crystal  space group  system  theory  remark  result
free-standing (110)-oriented film of polar orthorhombic HfO2 (Pmn21, 2 cation layers thick)  -  3.4 x 5.1 x 3.8 Å reference cell for hkl, uncovered surfaces  one-shot HSE06 on r²SCAN+rVV10 orbitals and geometries  this method missed its lab check; the k-mesh can miss a band edge  ionization energy from the bulk VBM averaged over both surfaces 7.96 eV
alpha-Si3N4  #159  Pt substituting for Si, at the 6c position, 4 × N at ⟨d⟩ = 1.74 Å, Δμ = 0 for every species exchanged, relative to its elemental phase  HSE06 hybrid DFT  a hybrid suits this metal reservoir poorly; not checked against measurements  formation energy in the -2 charge state with the Fermi level at the valence band maximum 14.39 eV; formation energy in the -3 charge state with the Fermi level at the valence band maximum 18.73 eV; formation energy in the -4 charge state with the Fermi level at the valence band maximum 23.29 eV